DFT results

[DD-r2SCAN] InGaZnO4 (P2/m, monoclinic), vacancy on the oxygen sublattice (V_O), with an ordered cation distribution, O site with local environment 3 In + 1 Zn, mean neighbour distance 2.12 Å, net spin moment 1 μB when the charge is +1 and 0 μB when it is 0, in a metastable geometry when it is 0 (remark: one charge is never the lowest (negative U)): transition level above valence band (+1/0) = 3.12 eV, transition level below conduction band (+1/0) = 0.96 eV